Computed values

| Formula | Space group | System | Functional | Calculated band gap [eV] |
|---|---|---|---|---|
| Zn4SeS2Te | I-4 | +1% biaxial strain in the (100) plane | HISS | 2.98 |
| trigonal Al6P3AsSb2 | P3m1 | uniaxial strain ∥ [0001]: +1%, transverse dimensions constant | LC-ωPBE | 5.26 |
| rhombohedral BiCuSeTe | R-3m | - | GW (G₀W₀@r2SCAN) | 0.71 |
| cubic MgZrIrNi | F-43m | - | HSE06 | 0.00 |